DFT results

Calculations on cyclo[C(C)CCHCHCHCH] adsorbed on Mo(110) precovered with 10.7 O per nm² (slab area 1.12 × 10⁻¹⁴ cm² per cell) with RPBE//rev-vdW-DF2 (remark: the same calculation in rev-vdW-DF2 missed its lab check on clean surfaces; the layer has a lower arrangement that the search missed) yield a formation energy with CH₄(g) and H₂(g) as reference states of 9.66 eV and a ΔE_ads relative to the clean surface (positive = weaker adsorption) of 1.21 eV.
With r2SCAN+rVV10//rev-vdW-DF2, we obtain for Ru(dmbd)(CO)2 adsorbed on Ru(0001) (dmbd: 2,3-dimethylbutadiene) (remark: the same calculation in rev-vdW-DF2 missed its lab check) an E_f (vs. Ru(s), CH₄(g), H₂O(g), H₂(g)) of 6.97 eV.
Calculations on an O vacancy holding one H in amorphous InGaZnO4 (cooled at 270 K/ps) (mean over 5 sites with 1 In + 1 Ga + 2 Zn around the site, Fermi level at the conduction band minimum, against ½O2 and ½H2) with HSE06 hybrid DFT (remark: a learned potential made the glass; not checked against measurements; some of its traps are shallow in r2SCAN, and may ionise in a larger cell) yield an energy required to form the defect in charge state -1 of 4.48 eV.